| crystal | symmetry | case | functional | remark | ionization energy [eV] | experiment |
|---|---|---|---|---|---|---|
| CaCO3 | P-1 | (001) surface, 6.2 Å film | HISS | - | 7.78 | - |
| bismuth selenide iodide | P21/m, No. 11 | sheet, 2-layer | LDA | - | 6.22 | BiSeI (Pnma): ionisation energy = 6.3 eV (approximate, BiOI contamination on sample surface) |
| VMgO3 | Cmcm, No. 63 | (010) surface, film thickness 15.2 Å | HSE06 | - | 6.66 | - |
| SrS3 | Aea2 | (010) surface, 16.1 Å film | r²SCAN | - | 5.13 | - |
| HgK2Cs2Sb2 | R-3m, No. 166 | (11-20) surface, film thickness 15.2 Å | PBEsol+D3(BJ) | - | 2.85 | - |
| BiCdS2Cl | C2/m, No. 12 | (110) surface, film thickness 11.3 Å | r2SCAN+D3(BJ) | - | 6.27 | - |
| Tl2Se5 | - | (010) film, ~12 Å thick, outermost Se replaced by S | HISS+SOC | - | 5.34 | - |
| Ca2SrTe3 | Immm, No. 71 | (001) surface, film thickness 13.6 Å | vdW-DF3-opt2 | - | 4.60 | - |
| GaIn4P4Sb | Imm2, No. 44 | (010) surface, film thickness 8.4 Å | LDA | - | 4.79 | - |
| Ge2SeTe | Pmc21 | sheet, 2 layers | LDA | doubtful: the cells may differ in a second way, such as a distortion that only some of them made, so their differences needn't come from the stated change | 4.41 | - |
| CdInBr3 | Pnma, No. 62 | (001) surface, film thickness 15.1 Å | LDA | - | 5.78 | - |
| CdSbO2Cl | P21/m, No. 11 | (110) surface, film thickness 6.6 Å | r2SCAN+rVV10 | - | 6.66 | - |
| Na3GaI4 | I4/mmm | (100) surface, 16.0 Å film | r²SCAN | - | 5.06 | - |
| Pt2SnSe6 | - | sheet | r2SCAN-L | - | 5.94 | - |
| cadmium monoxide | - | (101) film, ~10 Å thick, outermost Cd replaced by Hg | HLE17 | - | 7.28 | - |
| β-strontium carbodiimide | R-3m, No. 166 | (10-10) surface, film thickness 4.6 Å | HSE06 | - | 5.04 | - |
| ScSH | P-6m2, No. 187 | (11-20) surface, film thickness 5.2 Å | r2SCAN+D3(BJ)-ATM | - | 4.92 | - |
| PbGeI4 | C2/m, No. 12 | sheet, 4-layer | HISS+SOC | - | 6.59 | - |
| Al2PAs | I-42d, No. 122 | (110) surface, film thickness 9.8 Å | r2SCAN+D3(BJ)-ATM | - | 5.79 | - |
| Al3InP2Sb2 | P3m1, No. 156 | (11-20) surface, film thickness 6.3 Å | LDA | - | 5.32 | - |
| Ga4InAs2Sb3 | R3m, No. 160 | (11-20) surface, film thickness 4.3 Å | HSE06 | - | 5.36 | - |
| ZnMgO2 | P-4m2, No. 115 | (100) surface, film thickness 4.9 Å | r2SCAN+D3(BJ)-ATM | - | 5.73 | - |
| fluorite-type radium difluoride | - | (110) surface, film thickness 9.0 Å | mBEEF | - | 6.80 | - |
| InAl2P2As | P63mc | (10-10) surface, 10.4 Å film | PBEsol+D3 | - | 4.85 | - |